PBEsol on HSE06 geometries predicts that Cu_Zn–Li_Zn in zincite (zinc oxide) (charge 0, spin 1, about Cs symmetry, nucleus: Zn with 4 O at 1.95 to 2.04 Å, 3.23 Å from the atom with the most spin, mean of 2 alike) (remark: the isotropic part lacks core polarization) has a ⁶⁷Zn isotropic hyperfine interaction A_iso of -3.07 MHz and an axial hyperfine parameter b(⁶⁷Zn) (where A∥ = a + 2b) of -0.73 MHz.